Compound, Symmetry, Case, Functional, Remark, λep, Electron mean free path at 300 K [nm], experiment
TiTaW2, F-43m, -, r2SCAN meta-GGA, -, 0.601, 4.636, -
rock-salt TaC, -, +4.5% uniaxial strain along [110], r2SCAN meta-GGA, doubtful, 1.219, 2.956, unstrained TaC (Fm-3m): electron–phonon coupling constant = 0.62